Simulation summary

According to r²SCAN, the (001) surface plane of RhPt₈Al₂ (C2/m, #12) (d_slab = 11.8 Å) has a γ_surf of 1.9 J/m^2.
At the SevenNet-0 (machine-learned potential) level, the (100) surface plane of MoIr₂Co (I4/mmm, #139) (d_slab = 3.8 Å) shows a γ_surf of 2.0 J/m^2.
According to HSE, the (001) surface plane of wolframite-type MgMoO₄ (d_slab = 9.8 Å) has a γ_surf of 0.7 J/m^2.
According to SCAN+rVV10, the (010) surface of TiNbMoCo (Imm2) (8.5 Å film) (remark: doubtful: it includes the strain energy of another functional's geometry) has a γ_surf of 2.5 J/m^2.
According to r²SCAN, the (110) surface of CaYPt2 (Amm2) (10.0 Å film) has a γ_surf of 1.0 J/m^2.
At the r²SCAN+SOC level, the (110) surface plane of TiNbVIr (F4̄3m, #216) (d_slab = 8.7 Å) shows a γ_surf of 2.6 J/m^2.
At the PET-MAD-S 1.6 (machine-learned potential) level, the (110) surface plane of ScAgCuIn (F4̄3m, #216) (d_slab = 11.5 Å) shows a γ_surf of 1.2 J/m^2.
At the GGA-PBEsol level, the (110) surface of Cs2TlRuF6 (Fm-3m) (13.0 Å film) shows a γ_surf of 0.2 J/m^2.
According to MS-B86bl, the (010) surface plane of V₆Mo₂Mn (C2/m, #12) (d_slab = 8.5 Å) (remark: doubtful: it includes the strain energy of another functional's geometry) has a γ_surf of 2.8 J/m^2.
According to AM05, the (11-20) surface of LaLuO3 (P3m1) (3.7 Å film) has a γ_surf of 1.0 J/m^2.
According to HSE, the (112̄0) surface plane of V₂Ru₃Ge₂ (R3m, #160) (d_slab = 4.1 Å) (remark: doubtful: it includes the strain energy of another functional's geometry) has a γ_surf of 2.3 J/m^2.
At the GGA-PBEsol level, the (112̄0) surface plane of CaPuO₄ (R3̄m, #166) (d_slab = 3.8 Å) shows a γ_surf of 0.7 J/m^2.
At the r²SCAN level, the (100) surface plane of Cu₂GeSe₂Te (Imm2, #44) (d_slab = 8.1 Å) shows a γ_surf of 0.4 J/m^2.
According to HSE, the (010) surface plane of Au₂GaSn₂ (Cmc2₁, #36) (d_slab = 13.0 Å) (remark: doubtful: it includes the strain energy of another functional's geometry) has a γ_surf of 0.6 J/m^2.
According to HSE, the (11-20) surface of Hf2Ta2C3 (R3m) (8.0 Å film) (remark: doubtful: it includes the strain energy of another functional's geometry) has a γ_surf of 3.4 J/m^2.
At the PET-OMat-S (machine-learned potential) level, the (10-10) surface of Zr3Ir2RhGa3 (P-62m) (18.6 Å film) shows a γ_surf of 1.9 J/m^2.
According to MS2, the (10-11) surface of KCaBr3 (R-3) (12.5 Å film) (remark: doubtful: it includes the strain energy of another functional's geometry) has a γ_surf of 0.2 J/m^2.
At the PET-MAD-S 1.6 (machine-learned potential) level, the (110) surface plane of PdAl₄Si (I4₁/amd, #141) (d_slab = 8.4 Å) shows a γ_surf of 1.2 J/m^2.
According to GGA-PBEsol, the (101̄0) surface plane of SrRh₂Zn (R3̄m, #166) (d_slab = 7.6 Å) has a γ_surf of 1.5 J/m^2.
According to r²SCAN, the (100) surface plane of Mg₂Zn₂Al (P4/mbm, #127) (d_slab = 13.2 Å) has a γ_surf of 1.0 J/m^2.
According to HSE, the (112̄0) surface plane of TaWCN (P6̄m2, #187) (d_slab = 4.4 Å) (remark: doubtful: it includes the strain energy of another functional's geometry) has a γ_surf of 3.6 J/m^2.
According to r²SCAN, the (110) surface plane of NiMoO₄ (Cmcm, #63) (d_slab = 9.4 Å) has a γ_surf of 2.3 J/m^2.
According to DFT-LDA, the (001) surface plane of Ba₃SnCl₂ (Immm, #71) (d_slab = 13.7 Å) has a γ_surf of 0.4 J/m^2.
According to GGA-PBEsol, the (110) surface plane of RuIr₄Co₃ (P4/mmm, #123) (d_slab = 9.3 Å) (remark: doubtful) has a γ_surf of 3.3 J/m^2.
According to r²SCAN, the (010) surface plane of InAlN₂ (Pna2₁, #33) (d_slab = 10.0 Å) has a γ_surf of 2.0 J/m^2.
According to r²SCAN, the (11-20) surface of YGaSe2 (R-3m) (6.0 Å film) has a γ_surf of 0.8 J/m^2.
According to HISS, the (001) surface of Sc2Te3 (Fddd) (12.2 Å film) (remark: doubtful: it includes the strain energy of another functional's geometry) has a γ_surf of 0.4 J/m^2.
At the r²SCAN level, the (010) surface plane of YO₂ (C2/m, #12) (d_slab = 9.3 Å) shows a γ_surf of 1.5 J/m^2.
At the HSE12 level, the (001) surface plane of K₂OsBr₆ (C2/m, #12) (d_slab = 11.9 Å) (remark: doubtful: it includes the strain energy of another functional's geometry) shows a γ_surf of 0.1 J/m^2.
At the rev-vdW-DF2 level, the (10-10) surface of NiAs-type CoS (P63/mmc) (11.4 Å film) (remark: doubtful: it includes the strain energy of another functional's geometry) shows a γ_surf of 0.8 J/m^2.
According to GGA-PBEsol, the (101) surface plane of MgY₈S₄ (I4/m, #87) (d_slab = 11.0 Å) has a γ_surf of 1.2 J/m^2.
According to HSE, the (100) surface plane of CoNi₂Au₃Sn₆ (C2/m, #12) (d_slab = 12.7 Å) (remark: doubtful: it includes the strain energy of another functional's geometry) has a γ_surf of 1.2 J/m^2.